Computed values

PBEsol ΔSCF on r2SCAN+rVV10 geometries run on clean (001)-oriented monoclinic HfO2 surface, F atom (bonded to Hf of the surface) of reacted MoF6 (split into F4Mo (on Hf and O) and 2 × F (on Hf)), coverage = 0.95/nm2 (remark: its lab check passed, but had no case like this; the surface is metastable, as it has a lower form; other products may be lower) finished: core-level F 1s binding energy (from the vacuum level of the adsorbate-free surface, calibrated to one measured line) = 689.75 eV
PBEsol on r2SCAN geometries run on ScAl (Pm-3m), vacancy-mediated migration of tin, substituting for Al, as a complex with a vacant Al site (remark: not checked against measurements; the whole cell distorts, so it may depend on the cell's size; an upper bound; activation energies built on it missed their lab check) finished: migration barrier (in all three dimensions) = 2.56 eV, top of the highest hop in which the guest moves (above the lowest guest-vacancy pair) = 2.41 eV
PBEsol run on HfO2 + 6.25 at.% Sc (cation basis), orthorhombic Pbca, antipolar, with 1.56% of O sites empty to balance the dopant charge, in-plane cell vectors of the polar phase's (001) plane scaled by -2% biaxial strain, own orientation of lowest energy, one special quasi-random Hf30Sc2O63 cell (remark: not checked against measurements) finished: shortest edge of the pseudocubic cell = 4.917 Å, middle edge of the pseudocubic cell = 5.117 Å, longest edge of the pseudocubic cell = 5.223 Å
harmonic transition-state theory on rev-vdW-DF2 run on CH3CH2OH* → CH3CH2O* + H* on Cp-precovered Mo(110) (2.3 Cp/nm²), cell cross-section 1.75 nm^2 (remark: this method missed its lab check on clean surfaces' barriers) finished: log10 of the forward rate constant in s⁻¹ (200 °C) = 11.3, log10 of the forward rate constant in s⁻¹ (300 °C) = 11.7, log10 of the forward rate constant in s⁻¹ (400 °C) = 11.9, log10 of the backward rate constant in s⁻¹ (300 °C, per site at unit coverages) = -2.8
PBEsol on r2SCAN geometries run on bare α-quartz SiO2(0001) surface, its dangling bonds closed by Si–O–Si bridges, with HCl added (0.7 per nm²), recoil ejection of SiCl from the surface, whole SiCl group kicked along the outward surface normal, 3 Si–O bonds to the surface, group's Si atom 1.94 Å below the topmost atom, 1.44 nm² cell, 0 K (remark: not checked against measurements) finished: frozen-atom removal energy (to take neutral SiCl far away with every atom frozen) = 15.80 eV
transition-state theory on r2SCAN+rVV10 run on a single Cr adatom on bare GaN(10-10) (remark: this method missed its lab check on barriers; a lower site may have been missed; the adatom is metastable, as it's lower once it enters or rearranges the surface; assumes that the spin changes freely along the path; the prefactor is assumed, and may be tenfold off) finished: rate per path of hopping in the easiest direction (25 °C) = 2.8e+06 s⁻¹, rate per path of hopping in the easiest direction (100 °C) = 5.6e+07 s⁻¹, rate per path of hopping in the easiest direction (250 °C) = 1.7e+09 s⁻¹, rate per path of hopping in the easiest direction (400 °C) = 1.2e+10 s⁻¹
HISS run on O_i near the a-ZrO2/a-SiO2 interface, 0.6 Å inside a-ZrO2 from interface 1, coordinated by 2 O (q = +2) or by 2 Si and 1 Zr (q = -2) (remark: one site in one model; includes a wider rearrangement of the stack; the defect moves or rebonds away from this site; not converged with the cell's size; its depth differs with its charge; the same calculation in HSE06 missed its lab check) finished: effective correlation energy U (charge 0) = 0.71 eV
r²SCAN run on carbon (Fd-3m), hydrogen–germanium defect pair (H_i–Ge_C), total magnetization (μB): 0 for q = +1, 1 for q = 0 (remark: it has rearranged away from the named sites; the pair isn't bound at some charges; this method missed its lab check) finished: transition level above valence band (+1/0) = 0.90 eV, transition level below conduction band (+1/0) = 3.46 eV
LAK + Landauer transport run on fcc Cu Σ13 (510)[001] symmetric tilt GB with Ni at the boundary, Cu-site substitution, solute areal density 1.02 nm⁻² (remark: the same calculation in r2SCAN missed its lab check on pure metals' clean boundaries; the solute hardly binds there; the solute's site lies off the boundary plane; may not be converged) finished: specific resistance added to the clean boundary's = 0.018 fΩ m², specific resistance = 0.134 fΩ m², mean electron reflection probability = 13.1 %, Landauer conductance per area = 0.9785 ×10¹⁵ S/m²
rev-vdW-DF2 run on oxygen atom adsorbed on the (10-11) surface of ruthenium, 1.5 O atoms per nm², energetically preferred site finished: height of O above the clean surface's top atoms = 1.27 Å, distance from O to the nearest Ru = 2.01 Å, Bader charge of O = -0.82 e
ωB97X-D3(BJ) run on the reactant complex of the gas-phase abstraction Ir(acac)3 + CH3 → Ir(CH3C(O)CHC(CH2)O)(acac)2 + CH4, doublet; acac: acetylacetonate finished: entropy at 298 K and 1 bar relative to the separated reactants = -93.4 J/(mol K), total Hirshfeld charge on the first reactant's atoms = 0.02 e, net spin population on the first reactant's atoms = 0.03
RPBE run on the Ni adatom on Ni/Si-terminated δ-Ni2Si(101), ideal cut, lowest-energy termination (remark: the same calculation in r2SCAN missed its lab check on pure metals' adatoms; uses lower magnetic states in which it wasn't relaxed) finished: migration barrier (along [010]) = 0.67 eV, activation energy of diffusion, formation plus migration (along [010], stoichiometric crystal at 300 °C) = 1.16 eV, migration barrier counted from the lowest metastable state on its path (along [010]) = 0.21 eV
HSE06 ΔSCF on r2SCAN+rVV10 geometries run on bare Cu2O(111), C atom (in C2H5Zn; bonded to 3 H and C, and to Cu of the surface) of reacted ZnEt2 (split into C2H5Zn (on Cu and O) and C2H5O (with O from the slab, with no bond to the surface)), coverage 0.81 per nm² (remark: not checked against measurements; another termination may be more stable; the surface is metastable, as it has a lower form; includes a rearrangement of the slab; other products may be lower) finished: core-level C 1s binding-energy shift (relative to C bonded to 3 H and C in gaseous ZnEt2) = 0.08 eV
r2SCAN-D4/SMD//B3LYP-D4 run on reaction in which HF, acting with the H3O⁺ cation, splits the Al–O bond of Al(OH)2(H2O)–OSi(OH)3 (a cluster model of aluminum silicate) in water, via initial addition of the incoming ligand to the metal, 1 M etchant as a preformed complex, 3 added explicit waters (remark: this method missed its lab check; includes the metal's uptake of water; the metal may hold too few waters; forms with a further bridge, which can be much lower, were left out) finished: Gibbs energy of the reactant complex relative to the separated reactants (25 °C) = -65.0 kJ/mol, Gibbs energy of the third transition state relative to the separated reactants (Al-O breaks, 25 °C) = -34.5 kJ/mol
PBEsol on HSE06 geometries run on baddeleyite (zirconium(IV) oxide), silicon–magnesium defect pair (Si_Zr–Mg_Zr), charge -1, spin 1/2, about C1 symmetry, nucleus: Zr with 7 O at 2.04 to 2.30 Å, 2.15 Å from the atom with the most spin (remark: this charge is never the stable one) finished: quadrupole coupling eQVzz/h of ⁹¹Zr = -17.0 MHz, net spin on the atom (in its Voronoi cell) = -0.009 electrons
r²SCAN run on argutite (germanium(IV) oxide), interstitial chromium diffusion, path: the lowest for long-range travel along one line, charge +3 (remark: a rival form or path lies close; the supercell may bias an open shell's anisotropy; not checked against measurements) finished: slope of the migration barrier with tensile biaxial strain in the (001) plane = 121 meV/%, slope of the migration barrier with tensile strain under uniaxial stress along [100] (minimum over orientations) = -103 meV/%, slope of the migration barrier with tensile strain under uniaxial stress along [100] (maximum over orientations) = 167 meV/%